| crystal | theory | remark | thermodynamic energy threshold E_thr at 0 K [eV] |
|---|---|---|---|
| gas-phase dissociative ionization e⁻ + Ge(NMe2)3 → Ge(NMe2)2 + NMe2⁺ (rearranged) + 2 e⁻ | B2GP-PLYP-D3(BJ)//ωB97X-D3(BJ) | not checked against measurements | 6.81 |